DFT (r2SCAN) gives Pt on Ga's site in InGaZnO4 [P2/m] (Ga and Zn ordered in rows, charge -1) (remark: such values missed their lab check, which had only other elements) a mean initial-state Zn 2p binding energy shift of 2 atoms at 2.9 Å from the defect centre, relative to the pristine crystal of -0.41 eV, a mean initial-state Zn 2p binding energy shift of 2 atoms at 3.0 Å from the defect centre, relative to the pristine crystal of -0.38 eV, an initial-state Ga 2p BE shift vs. pristine bulk (one atom, 3.2 Å from defect center) of -0.50 eV, a mean initial-state Ga 2p binding energy shift of 2 atoms at 3.5 Å from the defect centre, relative to the pristine crystal of -0.46 eV, a mean initial-state In 3d binding energy shift of 2 atoms at 3.6 Å from the defect centre, relative to the pristine crystal of -0.28 eV and a mean initial-state Zn 2p binding energy shift of 2 atoms at 3.7 Å from the defect centre, relative to the pristine crystal of -0.55 eV.
DFT (r2SCAN) predicts that the Si-vacancy pair (SiZn–VZn) in ZnO (zinc oxide) (q = 0) (remark: such values missed their lab check, which had only other elements) has a Zn 2p BE(defective) − BE(pristine), initial state only, 2-atom mean for the higher-valued of 2 kinds of site at 4.3 Å from the defect centre of 0.51 eV.